DFT results

r2SCAN on r2SCAN+rVV10 geometries gives an unsupported (101) nanosheet comprising 5 cationic layers of t-HfO2 (P42/nmc) (indexed on a 3.6 × 3.6 × 5.2 Å cell, with 4 H2O taken up on each face per 45 Å² cell) (remark: not checked against measurements) a ΔE_bulk of the parent phase relative to the m-phase (P21/c) of 147.5 meV per cation.
r2SCAN on r2SCAN+rVV10 geometries predicts that a vacuum-separated ZrO2 (201) slab containing 5 cation planes and constructed from the antipolar orthorhombic structure (space group Pbca) (indexed on a 10.1 × 5.3 × 5.1 Å cell, bare) (remark: not checked against measurements) has a ΔE_bulk of the parent phase relative to the m-phase (P21/c) of 39.8 meV per cation.
r2SCAN+rVV10 gives a free-standing (001) film of 4 cation layers cut from tetragonal (P42/nmc) Hf0.5Zr0.5O2 (indexed on a 3.6 × 3.6 × 5.2 Å cell, Hf and Zr in alternate planes, in-plane lattice relaxed, with areas as cut, bare) (remark: not checked against measurements) a ΔE_bulk of the parent phase relative to the m-phase (P21/c) of 94.5 meV per cation.